Simulation summary

ZnNi3B4O10 (P1) was studied in r2SCAN+U, where its density equals 4.35 g/cm^3 and its energy above the convex hull of competing phases equals 19 meV/atom. Within HSE06 with spin-orbit coupling, monoclinic Ag2Ga2SeS3 (C2, No. 5) is found to have a calculated band gap of 2.02 eV. Within r²SCAN, Rb2HfF6 (P-3m1) is found to have a density of 4.99 g/cm^3, an energy above the convex hull of competing phases of -21 meV/atom and a cohesive energy (E_coh) of 5.16 eV per atom. Within r2SCAN+rVV10, a (111)-oriented surface of cubic La3ScO (Pm-3m, No. 221) is found to have an E_vac − E_F of 3.36 eV. A (001)-oriented surface of tetragonal Sc3InS6 (I4_1/amd, No. 141) was studied in r²SCAN, where its surface energy equals 0.39 J m⁻². The (010) surface of Cd3TeS2 (Fdd2) was studied in r²SCAN, where its IP equals 5.95 eV. Within r2SCAN+rVV10, rhombohedral TiSe2 (titanium(IV) selenide) (R-3m, No. 166) (nonmagnetic calculation) is found to have a ΔH_f of -1.29 eV per atom. CaFeO(AsO4) (C2/c) was studied in r2SCAN+U, where its net spin moment equals 0.00 Bohr magnetons per atom. Within r²SCAN, Ti3NbC2 (R-3m) is found to have a calculated band gap of 0.00 eV. Within r²SCAN, a neutral yttrium-site vacancy in rhombohedral Y4AgSe3 (R-3m, No. 166) (Y-rich) is found to have a defect formation energy of 0.87 eV. monoclinic AgHgS (C2/m, No. 12) was studied in r²SCAN, where its ΔH_f equals -0.16 eV per atom. Within r2SCAN+rVV10, PdGa3(NO2)4(NO3)16 (C2) (remark: the magnetic order is undecided) is found to have a net spin moment of 0.04 Bohr magnetons per atom.